HSE run on monoclinic InGaZnO4 (IGZO) [P2/m], Mg–Si complex (MgZn–SiGa), an ordered alloy finished: complex binding energy (energy released on pairing) for Mg_Zn⁰ + Si_Ga⁺ ⇌ (Mg_Zn–Si_Ga)⁺ = 0.04 eV
r2SCAN with HSE06 band edges run on 6H-ZnS [P63mc], S on Zn's site, site 2a at 0 0 0 finished: (2-/-) CTL above the VBM = 2.17 eV, (2-/-) CTL below the CBM = 1.23 eV
HSE run on cubic hafnium pyrovanadate [Pa-3], H interstitial defect (H_i) finished: (0/+) CTL above the VBM = 3.03 eV, donor ionization energy (0/+) = 1.12 eV
r²SCAN run on CuRu2O6 [P42/mnm] finished: magnetic moment per atom = 0.00 Bohr magnetons per atom